Simulation summary

thermal ALD cycle Ru₃(CO)₁₂ / purge / H₂O / purge for Ru on Ru(0001), doses: 10 Pa for 2 s then 100 Pa for 10 s, with 5 s purges by a mean-field microkinetic model on r²SCAN+rVV10//rev-vdW-DF2 (worse than guessing on published processes) (remark: this model missed its lab check; the model has no sink for the precursor's carbon, so any that stays limits growth; unlimited, CVD-like growth from an endless supply of gas, with solid C favoured) => net Ru loading per cycle at T = 200 °C 86 atoms/nm², net Ru loading per cycle at T = 300 °C 22000 atoms/nm², net Ru loading per cycle at T = 400 °C 220000 atoms/nm²